First-principles data

Task: estimate the LDA result for Pr₂ZnSi (space group P4/mmm) (remark: doubtful).
Answer: near-Fermi-level density of states (DOS, window half-width ≈ 0.2 eV) 5.404 states/eV per atom

Task: estimate the optPBE-vdW result for NbZrSTe₃ (space group P3m1) (constrained to the NbPtSTe₃ lattice).
Answer: near-Fermi-level density of states (DOS, window half-width ≈ 0.2 eV) 0.776 states/eV per atom

Q: What does HSE06 give for NpSb₂ (neptunium diantimonide) (space group P4/nmm) (remark: not the ground state)?
A: The near-Fermi-level density of states (DOS, window half-width ≈ 0.2 eV) is 0.339 states/eV per atom, the spin polarization around the Fermi energy is 21.53 % and the largest atomic spin magnetic moment is 3.201 Bohr magnetons.
In the lab, NpSb2 (LaSb2 type, Cmce) shows an ordered moment of 1.9 μB (for Np).

Q: What does rev-vdW-DF2 give for Fe2PtPdNi2 (space group P4/mmm)?
A: The near-Fermi-level density of states (DOS, window half-width ≈ 0.2 eV) is 1.157 states/eV per atom, the spin polarization around the Fermi energy is -61.49 % and the largest atomic spin magnetic moment is 2.777 Bohr magnetons.